According to HSE06, a Bi_i center in orthorhombic BiVO4 (space group Pbcn) has a charge-state transition level (+3/+5) referenced to the VBM of 0.99 eV, a charge-state transition level (+3/+5) under the CBM of 2.74 eV, a charge-state transition level (0/+3) referenced to the VBM of 2.66 eV and a charge-state transition level (0/+3) under the CBM of 1.08 eV. According to r2SCAN+rVV10 with HSE06 band edges, a Sb_Sn center in orthorhombic Cu2CdSnTe2S2 (space group Fmm2) (in the growth that favours it most) has a charge-state +1 formation energy (E_F at the VB maximum) of 0.56 eV, a charge-state 0 formation energy (E_F at the VB maximum) of 0.83 eV and a charge-state -1 formation energy (E_F at the VB maximum) of 1.30 eV.